First-principles data

ordered Si0.5Sn0.5 (P-6m2) | GGA-PBE | volume 27.9 Å³ per atom
ordered Si1.5Ge0.5C (P3m1), pressurized to 2 GPa | WC | volume 12.8 Å³ per atom